Calculated properties

Cu2Au6Al (Fmmm) / DFT (r2SCAN) / mean Bader basin volume (Cu) 10.9 Å³ / mean Bader basin volume (Au) 19.2 Å³ / mean Bader basin volume (Al) 5.9 Å³
V2O3 (C2/c) / r2SCAN+U / mean Bader basin volume (V) 7.9 Å³ / mean Bader basin volume (O) 11.6 Å³
GaSeS (P1) / r2SCAN+rVV10 / mean Bader basin volume (Ga) 13.3 Å³ / mean Bader basin volume (Se) 28.8 Å³ / mean Bader basin volume (S) 27.8 Å³
Zr2Ti4C3As3 (C2/c) / DFT (r2SCAN) / mean Bader basin volume (Zr) 12.4 Å³ / mean Bader basin volume (Ti) 9.3 Å³ / mean Bader basin volume (C) 14.5 Å³ / mean Bader basin volume (As) 22.2 Å³
CaNbO2N (P21/c) / DFT (r2SCAN) / mean Bader basin volume (Ca) 11.6 Å³ / mean Bader basin volume (Nb) 9.3 Å³ / mean Bader basin volume (O) 12.8 Å³ / mean Bader basin volume (N) 14.6 Å³
Na4Ni3Sb2O10 (C2/m) / r2SCAN+U / mean Bader basin volume (Na) 7.9 Å³ / mean Bader basin volume (Ni) 9.1 Å³ / mean Bader basin volume (Sb) 9.2 Å³ / mean Bader basin volume (O) 14.0 Å³
CaMgSn5 (Cmmm) / DFT (r2SCAN) / mean Bader basin volume (Ca) 15.0 Å³ / mean Bader basin volume (Mg) 8.8 Å³ / mean Bader basin volume (Sn) 34.2 Å³
PbCr5Se8 (C2/m) / DFT (r2SCAN) / mean Bader basin volume (Pb) 33.7 Å³ / mean Bader basin volume (Cr) 10.7 Å³ / mean Bader basin volume (Se) 27.4 Å³